First-principles data

compound; space group; case; theory; remark; result
bare TiN(100) surface; -; "bis(tert-butylimido)bis(dimethylamido)molybdenum adsorbed on a full inhibitor layer of bis(dimethylamino)dimethylsilane (bound by SiMe2(NMe2)2 → SiC4H12N* + C2H6N*; 1.1 per nm²), less one molecule per cell,, 1.78 nm² cell"; rev-vdW-DF2//r²SCAN+rVV10; not checked against measurements; molecular ΔE_ads (negative for binding) -2.89 eV
TiSi2; Cmcm; interstitial O, most stable site, O next to 2 Si and 2 Ti, O taken from H2O with release of H2; RPBE on rescaled r²SCAN geometries; not checked against measurements; "solution energy without ZPE correction 2.14 eV; solution energy with zero-point vibrational energy (ZPVE) evaluated at the r2SCAN level 1.94 eV"
trigonal YOF; -; Ru interstitial; DD-RSH-CAM; "a lower state may be missing; this method missed its lab check on levels"; PL FWHM (300 K, hole capture, initial charge +1) 0.81 eV
WF₆ adsorbed on Ru(0001) precovered with 1 ML H in fcc hollows; -; coverage 0.99 per nm², intact; rev-vdW-DF2; not checked against measurements; binding energy to the surface (negative if bound) -0.27 eV
adsorbed C₂H₆ on Mo(110); -; -; detailed balance with unit sticking on rev-vdW-DF2; this method missed its lab check on binding energies; "log10 k_des (s⁻¹) at 200 °C 11.6; log10 k_des (s⁻¹) at 300 °C 12.0; log10 k_des (s⁻¹) at 400 °C 12.2"
gaseous CoCp(CNMe)⁻; -; doublet, anion of: (cyclopentadienyl)(methyl isocyanide)cobalt; ωB97X-D3(BJ); -; "Hirshfeld partial charge on cobalt -0.03 e; Hirshfeld partial charge on the cyclopentadienyl (Cp) ligand -0.50 e; Hirshfeld charge on the methyl isocyanide ligand -0.47 e; Hirshfeld atomic spin population of cobalt 1.55; Hirshfeld α − β electron population of the cyclopentadienyl ligand 0.05; Hirshfeld spin population on the methyl isocyanide ligand -0.59"
NH₂/NH-terminated amorphous Si₃N₄ (4.3 NH₂/nm², 4.3 NH/nm²); -; "reaction [C5HF6O2]* + Ru(EtCp)2 → EtCp* + [C5HF6O2]Ru(EtCp) (Ru(EtCp)2 = bis(ethylcyclopentadienyl)ruthenium) at a full inhibitor layer of hexafluoroacetylacetone (enol) (bound by Hhfac + NH2* → C5HO2F6* + NH3; 1.7 per nm²), less one molecule per cell,, 1.16 nm² cell"; rev-vdW-DF2//r²SCAN+rVV10; "not checked against measurements; from a constrained structure, not a true saddle; its edge-sharing tetrahedra may be unusually reactive; one patch of a glass that a learned potential made; the slab has a lower form"; "E_TS relative to the separated reactants 4.57 eV; E_TS − E_IS, with the adsorbed state as initial state (IS) 5.65 eV"
two layers of pseudomorphic Co on Rh(111); -; -; RPBE; the added element's arrangement is assumed; work function 4.33 eV